DFT results

## Hg$_{3}$Cd$_{3}$MgS$_{7}$ (space group Cm, #8), Au dopant on a Hg site (site 3 of 3), 16.7% Au
DFT-PBEsol results
calculated ε(lowest unoccupied) − ε(highest occupied): 0.000 eV

## Bi6O8ICl (space group I4/mmm)
hybrid DFT (HSE06) results
mass density: 8.638 g cm⁻³
mean NN distance: 2.420 angstrom
a: 5.580 angstrom
c-axis lattice parameter: 19.07 angstrom
mean nearest-neighbour (NN) distance of iodine for a coordination number of 20: 3.746 angstrom
mean nearest-neighbour (NN) distance of chlorine for a coordination number of 20: 3.731 angstrom

## Sc$_{6}$Se$_{5}$(110) surface (space group C2/m, #12), 10.8 Å film
r2SCAN+rVV10 results
remark: doubtful: it includes the strain energy of another functional's geometry
specific surface energy: 1.2 J/m2

## Mn$_{5}$Nb$_{4}$Ta(101) surface (space group P4/mmm, #123), 11.9 Å film
DFT (r2SCAN) results
specific surface energy: 3.5 J/m2

## Ti2GaC (space group R-3m), (11-20) surface, 4.6 Å film
r2SCAN+SOC results
calculated band-gap energy: 0.0 eV

## cuprite Cu$_{2}$O
M05 results
calculated largest gap near E$_{F}$: 2.920 eV
calculated ε(lowest unoccupied) − ε(highest occupied): 2.920 eV
measured: band gap 2.2 eV (0 K)

## CrZnScO$_{4}$ (space group Imma, #74), neutral vacant Sc site, 28-atom cell, from the pure elements
optB88-vdW results
remark: doubtful: it includes the strain energy of another functional's geometry
E$_{form}$: 8.7 eV

## BaZn5 (space group Cmcm)
HISS results
N(E) within ~0.4 eV of E$_{F}$: 0.332 states/eV per atom

## Mg2CdZn2Se5 (space group Imm2), (100) surface, 6.2 Å film
hybrid DFT (HSE06) results
mean NN distance: 2.473 angstrom
film thickness measured between the outermost atomic centers: 4.550 angstrom
shortest interatomic contact: 2.388 angstrom

## NbZr$_{4}$N$_{5}$ (space group R$\bar{3}$m, #166), neutral C interstitial, 30-atom cell
hybrid DFT (HSE06) results
N(E) within ~0.4 eV of E$_{F}$: 0.249 states/eV per atom

## Mn3Cr5Co4Ge4 (space group P-43m)
LDA (VWN) results
remark: doubtful: it includes the strain energy of another functional's geometry
formation energy referenced to the F$\bar{4}$3m phases of Cr$_{2}$CoGe and Mn$_{2}$CoGe: -20.14 meV per atom

## RhIrLa$_{2}$B$_{2}$N$_{2}$(001) surface (space group P$\bar{4}$m2, #115), 7.5 Å film
optB88-vdW results
electron work function: 2.4 eV

## LaZrSi (space group P4/nmm), Nb substituting for Zr, 1 in 8
PET-OMat-S (machine-learned potential) results
ΔE$_{sub}$: 0.2 eV

## Pd3Se8 (space group R-3), neutral O interstitial, 44-atom cell, from the pure elements
DFT-PBEsol results
E$_{form}$: 0.3 eV

## V$_{2}$CaO$_{6}$(001) surface (space group C2/c, #15), 8.3 Å film
hybrid DFT (HSE06) results
calculated band-gap energy: 4.3 eV

## beta-CuB4O7, point defect Si_B (site 2 of 2), site fraction 1/16
DFT (r2SCAN) results
ΔE$_{sub}$: -0.2 eV